Simulation summary

| formula | space group | system | theory | remark | result |
|---|---|---|---|---|---|
| rhombohedral SrPt2Ga | R-3m | wavelength: 800, thickness: 10 | PBEsol, for the best-conducting or the mean polarisation | above a zero of ε1 at 6.75 eV that is too damped to count | lowest plasmon energy ħω_p (highest-conductivity or averaged polarization) 10.66 eV |
| rhombohedral Zn7Sb2 | R-3m | - | r2SCAN+rVV10 | - | formation energy from the elements 0.2 eV/atom |
| rhombohedral K2HfAs2O6 | R-3m | - | HSE06 | - | computed E_gap 4.8 eV |
| hexagonal Sr7Cl2F12 | P-6 | - | r2SCAN | - | εs 9 |
| Ca2BeGe2O7 | P-421m | - | PBEsol, of the electrons alone, at long wavelengths | - | refractive index 1.828; birefringence 0.016 |
| trigonal CdAs2O6 (cadmium metaarsenate) | P-31m | - | r2SCAN with independent particles and HSE06's gap | - | ion-clamped dielectric constant within the independent-particle approximation (IPA) 3.59; νd 46.5; polarization anisotropy of the absorption onset 0.23 eV; optical absorption coefficient α at 589 nm 0.00 per μm |
| monoclinic LiHg2ScO4 | C2/m | - | r2SCAN | - | formation energy from the elements -1.8 eV/atom |
| trigonal CaMgZn4As4 | P-3m1 | - | r2SCAN | - | D_calc 5.22 g/cc; decomposition energy ΔEd (compound minus competing phases) 3 meV/atom; cohesive energy (E_coh) 2.73 eV/atom |